crystal	space group	case	theory	cohesive energy E$_{coh}$ [eV/atom]	experiment
natisite-type GeLi$_2$O$_5$Ti	-	-	r2SCAN	5.41	-
SrCu2O2	I41/amd	-	r2SCAN	4.58	-
K2Si2O5	Cc	-	r2SCAN+rVV10	5.63	-
cubic dirubidium sulfide	-	-	r2SCAN+rVV10	2.81	cohesive energy 2.75 eV per atom (heats of formation)
RhSn$_2$	I4/mcm	r²SCAN-relaxed geometry	RPA	4.56	-
NaSb	P2$_1$/c	-	r2SCAN	2.27	-
CoCO3	R-3c	-	r2SCAN	5.56	-
inverse spinel magnesium ferrite	Imma	-	r2SCAN	5.28	-
tungsten tetrachloride oxide (WOCl$_4$)	I4	using the r2SCAN-rVV10 relaxed structure	diffusion Monte Carlo	3.90	-
grossite monocalcium dialuminate	-	-	r2SCAN	6.34	-
half-Heusler titanium cobalt antimonide	-	-	r2SCAN+rVV10	4.90	-
Rh$_3$Sc	Pm-3m	-	r2SCAN	5.73	-